Calculated properties

Formula; Symmetry; Theory; Result
Mn2AlH; I-4m2, No. 119; DFT-r2SCAN; "RMS Fermi velocity vF,rms 2.65 10⁵ m/s; ω_p²(majority spin) − ω_p²(minority spin) 0.0 eV²"
Pb2ZrTiO6 (lead zirconate titanate 50/50); I4mm, No. 107; DFT-r2SCAN; conduction-band effective mass 1.01 m_0
IrPtBe3; I4mm, No. 107; r²SCAN+rVV10, from the Fermi surface; mean intraband plasma frequency 5.41 eV
MgVO2; P4/mmm; r²SCAN+U; calculated electronic band gap 1.77 eV
CsVOF4 (cesium tetrafluorooxovanadate(V)); P21/c, No. 14; r²SCAN+rVV10; net magnetization 0.00 μB/atom
AlICl4; C2/c; DFT-r2SCAN; calculated electronic band gap 2.10 eV
NaMnP; P4/nmm, No. 129; r²SCAN+rVV10; calculated electronic band gap 0.83 eV
CaVO3Cl; Pnma, No. 62; DFT-HSE06; calculated smallest valence-to-conduction band separation at the same k-point 4.21 eV